Compound & Case & Functional & Remark & Result \\
\hline
CoI2/CoSi(100) with mixed Co/Si termination & - & optB88-vdW//rev-vdW-DF2 & the same calculation in rev-vdW-DF2 missed its lab check & Ead (negative = bound) -4.35 eV; formation energy relative to Co(s), HI(g) and H2(g) -3.48 eV \\
MeSH adsorbed on Co(0001), with a full layer of H in fcc hollows & non-dissociative adsorption, θ = 1.19 nm⁻² & r2SCAN+rVV10 & not checked against measurements & energy of adsorption, negative when adsorption is favorable -0.31 eV \\
C2H2 adsorbed on Al-terminated θ-CuAl2(001) & - & RPBE//rev-vdW-DF2 & the same calculation in rev-vdW-DF2 missed its lab check & Ead (negative = bound) -1.73 eV; energy of formation from CH4(g) and H2(g) 2.80 eV \\
(3-dimethylaminopropyl)dimethylindium adsorbed on bare wurtzite ZnO(10-10) & non-dissociative adsorption, θ = 0.75 nm⁻² & HSE06-D3//r2SCAN+rVV10 & not checked against measurements; partly dissociated, with a bond stretched by over 18% & energy of adsorption, negative when adsorption is favorable -2.42 eV \\
iPrOH adsorbed on Ge(100)-(2×1), with one H on each dimer atom & coverage 0.78 per nm², intact & RPBE-D3//r2SCAN+rVV10 & not checked against measurements & energy of adsorption, negative when adsorption is favorable -0.31 eV \\
Pt(MeCp)Me3 adsorbed on bare β-Ga2O3(010) & non-dissociative adsorption, θ = 0.73 nm⁻² & HSE06-D3//r2SCAN+rVV10 & not checked against measurements; partly dissociated, with a bond stretched by over 18%; the surface is metastable, as it has a lower form & energy of adsorption, negative when adsorption is favorable -1.67 eV \\
B2H6 adsorbate on non-crystalline InGaZnO4 with an areal density of 6.9 OH groups per nm² & non-dissociative adsorption, θ = 0.86 nm⁻² & RPBE-D3//r2SCAN+rVV10 & not checked against measurements; one small patch, and a learned potential made the glass; the surface is metastable, as it has a lower form; at best metastable, as a reacted form is lower in r2SCAN+rVV10 & energy of adsorption, negative when adsorption is favorable -0.38 eV \\
HN(CH3)2* on Mo(110) & - & rev-vdW-DF2 & this method missed its lab check & Ead (negative = bound) -1.31 eV; formation energy (gas-phase references: CH4, NH3, H2) 0.58 eV \\
adsorbed cyclic CH(SiH3)CHCHCHCH on the CoSi2(110) surface exposing both Co and Si & - & optB88-vdW//rev-vdW-DF2 & the same calculation in rev-vdW-DF2 missed its lab check & Ead (negative = bound) -1.37 eV; formation energy (gas-phase references: SiH4, CH4, H2) 4.59 eV \\
HfCp(NMe2)3 adsorbed on α-cristobalite SiO2(101) with 4.9 Si-CH3 per nm² & non-dissociative adsorption, θ = 0.61 nm⁻² & r2SCAN+rVV10 & not checked against measurements & energy of adsorption, negative when adsorption is favorable -0.63 eV \\
BMe3 adsorbed on fluorinated α-Al2O3(0001), with 15.3 bridging F per nm² & non-dissociative adsorption, θ = 0.73 nm⁻² & HSE06-D3//r2SCAN+rVV10 & not checked against measurements & energy of adsorption, negative when adsorption is favorable -0.37 eV \\
AlMe2Cl adsorbed on GaAs(100)-(2×2), ending in As dimers with one H each & non-dissociative adsorption, θ = 0.78 nm⁻² & ωB97M-V//r2SCAN+rVV10 & not checked against measurements; counts from the monomer, though the vapour can be largely dimers & energy of adsorption, negative when adsorption is favorable -1.20 eV \\